r²SCAN+rVV10 run on pristine β-Si₃N₄(0001), surface Si atom (bonded to 3 N, and to Cl of the adsorbate; 0.3 Å below the adsorbate-free surface's top heavy atom; one of 2 alike) beside intact adsorbed SiCl4, coverage = 0.67/nm2 (remark: the surface is metastable, as it has a lower form; at best metastable, as a reacted form is lower) finished: smallest bonded Si–N distance = 1.61 Å, longest Si–N bond length = 1.76 Å, Si–Cl(ads) bond length = 2.28 Å